crystal; space group; functional; result; measured
Cl6GaNb; No. 148; r²SCAN+D4; density ρ 2.95 g/cm3; -
Cl3HS3Zr2; No. 1; r²SCAN+rVV10; "density ρ 2.98 g/cm3; atomization energy per atom 4.69 eV/atom"; -
MgO6Si2Zn; No. 60; r2SCAN meta-GGA; "density ρ 3.65 g/cm3; energy relative to competing phases 11 meV atom⁻¹; atomization energy per atom 5.73 eV/atom"; -
In5LaRh; No. 123; r2SCAN meta-GGA; "density ρ 8.01 g/cm3; energy relative to competing phases -28 meV atom⁻¹; atomization energy per atom 3.63 eV/atom; density of states at the Fermi level 0.33 per eV per atom"; -
RbTlBr3; Fm-3m; r²SCAN+rVV10; "density ρ 4.62 g/cm3; energy relative to competing phases 60 meV atom⁻¹; atomization energy per atom 2.73 eV/atom"; -
(CF4)(ClF3); Cm; rev-vdW-DF2; "density ρ 2.17 g/cm3; energy relative to competing phases 21 meV atom⁻¹"; -
Br3Li5O; No. 123; r2SCAN meta-GGA; "density ρ 3.30 g/cm3; energy relative to competing phases 13 meV atom⁻¹; atomization energy per atom 3.45 eV/atom"; -
Ge2N3Na; No. 44; r2SCAN meta-GGA; "density ρ 4.77 g/cm3; energy relative to competing phases 75 meV atom⁻¹; atomization energy per atom 4.13 eV/atom"; -
high-temperature BaGeO3; -; r²SCAN+rVV10; "density ρ 5.12 g/cm3; energy relative to competing phases 6 meV atom⁻¹; atomization energy per atom 5.50 eV/atom"; BaGeO3 (hexagonal): density = 4.73 g/cm³
CdAs2; I4122; r²SCAN+D4; "density ρ 5.81 g/cm3; energy relative to competing phases -26 meV atom⁻¹"; density = 5.64 g/cm³ (tetragonal)
Ga26N25Na8; No. 156; r2SCAN meta-GGA; "density ρ 4.77 g/cm3; energy relative to competing phases 45 meV atom⁻¹; atomization energy per atom 3.94 eV/atom"; -
LuIr2Si2; P4/nmm; r2SCAN meta-GGA; "density ρ 12.61 g/cm3; energy relative to competing phases 30 meV atom⁻¹; atomization energy per atom 6.67 eV/atom; density of states at the Fermi level 0.41 per eV per atom"; -
BeCoGa2Th; No. 107; r2SCAN meta-GGA; "density ρ 8.74 g/cm3; energy relative to competing phases 161 meV atom⁻¹; atomization energy per atom 4.38 eV/atom; density of states at the Fermi level 0.41 per eV per atom"; -
AuF4Na; No. 88; r2SCAN meta-GGA; "density ρ 5.78 g/cm3; energy relative to competing phases 67 meV atom⁻¹; atomization energy per atom 3.18 eV/atom"; AuF4Na (KBrF4 type, I4/mcm): density = 5.88 g/cm³ (powder, X-ray density)
BaAl2Te4; P4/nbm; r²SCAN+rVV10; "density ρ 4.73 g/cm3; energy relative to competing phases -70 meV atom⁻¹; atomization energy per atom 3.86 eV/atom"; -
TbScTa2O8; C2; DFT (PBEsol); density ρ 8.32 g/cm3; -